Computed values

a-InGaZnO (In:Ga:Zn = 2:1:3), Zn atom (bonded to 4 O at 1.95 to 2.04 Å), defect-free, melt-quenched sample 4
functional: LAK on r²SCAN geometries
remark: such values missed their lab check; a learned potential made the glass
zinc-67 quadrupolar coupling C_Q: -13.4 MHz

a-InGaZnO (In:Ga:Zn = 3:2:1), Zn atom (bonded to 4 O; 2.91 Å from the defect) at interstitial H (charge +1; as a hydroxyl; nearest metals Ga at 2.4 Å, Zn at 2.5 Å, Ga at 2.8 Å, Zn at 2.9 Å and Ga at 3.1 Å)
functional: LAK on r²SCAN geometries
remark: such values missed their lab check; a learned potential made the glass
zinc-67 quadrupolar coupling C_Q: -22.3 MHz

InGaZnO<sub>4</sub> quenched into the amorphous state at 3 K ps⁻¹, Zn atom (bonded to 4 O and 1 H; to 4 O without the defect; 1.84 Å from the defect) at an O vacancy with one H 3.4 Å away (charge -1; as H on metal; the missing O was bonded to 2 Ga and 2 Zn; the metals nearest to the vacant site are Zn at 1.3 Å, Zn at 1.6 Å, Ga at 2.3 Å, In at 2.8 Å and Ga at 3.2 Å)
functional: LAK on r²SCAN geometries
remark: such values missed their lab check; a learned potential made the glass; it may ionize in a larger cell; metals trap two of the electrons, and in HSE06 such forms are almost never as stable as charge +1
zinc-67 quadrupolar coupling C_Q: -10.4 MHz

amorphous Ga-Zn-O with Ga:Zn = 1:2, Zn atom (bonded to 4 O; 2.72 Å from the defect) at an O vacancy holding two H (charge +2; as one H on metal and a hydroxyl; the missing O was bonded to 2 Ga and 1 Zn; nearest metals Ga at 1.9 Å, Ga at 1.9 Å, Ga at 2.9 Å, Zn at 3.0 Å and Zn at 3.3 Å)
functional: HSE06 on r²SCAN geometries
remark: such values missed their lab check; a learned potential made the glass
zinc-67 quadrupolar coupling C_Q: 17.2 MHz

amorphous Ga-Zn-O with Ga:Zn = 1:5, Zn atom (bonded to 4 O at 1.91 to 2.10 Å), defect-free, melt-quenched sample 6
functional: LAK on r²SCAN geometries
remark: such values missed their lab check; a learned potential made the glass
zinc-67 quadrupolar coupling C_Q: 19.3 MHz

amorphous In-Zn-O with In:Zn = 1:1, Zn atom (bonded to 4 O; 2.22 Å from the defect) at an O vacancy (charge +2; the missing O was bonded to 2 In and 2 Zn; nearest metals Zn at 2.1 Å, Zn at 2.2 Å, In at 2.3 Å, In at 2.8 Å and In at 3.3 Å)
functional: HSE06 on r²SCAN geometries
remark: such values missed their lab check; a learned potential made the glass; the sign means little, as η is near 1
zinc-67 quadrupolar coupling C_Q: -29.1 MHz

amorphous In-Zn-O with In:Zn = 1:5, Zn atom (bonded to 4 O; 3.82 Å from the defect) at an O vacancy (charge +2; the missing O was bonded to 2 In and 2 Zn; nearest metals In at 2.4 Å, In at 2.5 Å, Zn at 2.6 Å, Zn at 2.6 Å and Zn at 3.4 Å)
functional: LAK on r²SCAN geometries
remark: such values missed their lab check; a learned potential made the glass
zinc-67 quadrupolar coupling C_Q: 12.3 MHz

amorphous In-Ga-Zn oxide (In:Ga:Zn = 1:3:6), Zn atom (bonded to 4 O; 3.16 Å from the defect) at an O vacancy with one H 2.5 Å away (charge -1; as H on metal; the missing O was bonded to 1 Ga and 2 Zn; the metals nearest to the vacant site are Zn at 1.3 Å, Ga at 1.7 Å, Ga at 2.8 Å, Zn at 2.9 Å and Zn at 3.4 Å)
functional: r2SCAN
remark: such values missed their lab check; a learned potential made the glass; metals trap two of the electrons, and in HSE06 such forms are almost never as stable as charge +1
zinc-67 quadrupolar coupling C_Q: -19.4 MHz
η<sub>Q</sub>: 0.36

amorphous In-Zn-O with In:Zn = 1:2, Zn atom (bonded to 4 O at 1.92 to 2.12 Å), defect-free, melt-quenched sample 4
functional: r²SCAN with semicore states
remark: such values missed their lab check; a learned potential made the glass
zinc-67 quadrupolar coupling C_Q: -24.7 MHz

amorphous Ga-Zn-O with Ga:Zn = 2:1, Zn atom (bonded to 4 O at 1.93 to 2.00 Å), defect-free, melt-quenched sample 5
functional: r²SCAN with semicore states
remark: such values missed their lab check; a learned potential made the glass; the sign means little, as η is near 1
zinc-67 quadrupolar coupling C_Q: 8.6 MHz

a-InGaZnO (In:Ga:Zn = 5:1:6), Zn atom (bonded to 4 O at 1.92 to 2.15 Å), defect-free, melt-quenched sample 7
functional: r²SCAN with semicore states
remark: such values missed their lab check; a learned potential made the glass
zinc-67 quadrupolar coupling C_Q: -24.5 MHz

a-InGaZnO (In:Ga:Zn = 1:1:2), Zn atom (bonded to 3 O; to 4 O without the defect; 2.50 Å from the defect) at an O vacancy holding two H (charge +2; as one H on metal and a hydroxyl; the missing O was bonded to 1 Ga and 2 Zn; nearest metals Ga at 1.9 Å, Zn at 2.0 Å, Zn at 2.5 Å, Ga at 3.3 Å and Zn at 3.4 Å)
functional: r2SCAN
remark: such values missed their lab check; a learned potential made the glass
zinc-67 quadrupolar coupling C_Q: 51.2 MHz
η<sub>Q</sub>: 0.57

amorphous Ga-Zn-O with Ga:Zn = 1:1, Zn atom (bonded to 4 O; 3.82 Å from the defect) at an O vacancy (charge 0; the missing O was bonded to 2 Ga and 1 Zn; nearest metals Zn at 1.4 Å, Ga at 1.7 Å, Ga at 3.0 Å, Ga at 3.1 Å and Ga at 3.4 Å)
functional: LAK on r²SCAN geometries
remark: such values missed their lab check; a learned potential made the glass
zinc-67 quadrupolar coupling C_Q: -28.7 MHz

amorphous In-Ga-Zn oxide (In:Ga:Zn = 4:2:3), Zn atom (bonded to 4 O; 3.52 Å from the defect) at an O vacancy with one H 2.2 Å away (charge -1; as H on metal; the missing O was bonded to 2 In and 2 Ga; the metals nearest to the vacant site are In at 1.5 Å, Zn at 1.7 Å, In at 2.3 Å, Ga at 2.8 Å and Ga at 3.7 Å)
functional: r2SCAN
remark: such values missed their lab check; a learned potential made the glass; metals trap two of the electrons, and in HSE06 such forms are almost never as stable as charge +1
zinc-67 quadrupolar coupling C_Q: -21.7 MHz
η<sub>Q</sub>: 0.80

amorphous In-Zn-O with In:Zn = 1:3, Zn atom (bonded to 4 O at 1.91 to 2.04 Å), defect-free, melt-quenched sample 6
functional: r²SCAN with semicore states
remark: such values missed their lab check; a learned potential made the glass
zinc-67 quadrupolar coupling C_Q: -10.9 MHz

a-InGaZnO (In:Ga:Zn = 1:1:4), Zn atom (bonded to 4 O; to 5 O without the defect; 2.59 Å from the defect) at an O vacancy holding one H (charge -1; as H on metal; the missing O was bonded to 1 In, 1 Ga and 2 Zn; nearest metals Ga at 1.9 Å, Zn at 2.1 Å, In at 2.4 Å, Zn at 2.6 Å and In at 3.3 Å)
functional: HSE06 on r²SCAN geometries
remark: such values missed their lab check; a learned potential made the glass; it may ionize in a larger cell; metals trap two of the electrons, and in HSE06 such forms are almost never as stable as charge +1
zinc-67 quadrupolar coupling C_Q: 17.1 MHz

a-InGaZnO (In:Ga:Zn = 2:3:1), Zn atom (bonded to 4 O; 3.77 Å from the defect) at an O vacancy (charge 0; the missing O was bonded to 3 In; nearest metals In at 1.8 Å, In at 2.0 Å, In at 2.5 Å, Zn at 3.4 Å and Ga at 3.5 Å)
functional: HSE06 on r²SCAN geometries
remark: such values missed their lab check; a learned potential made the glass
zinc-67 quadrupolar coupling C_Q: 30.2 MHz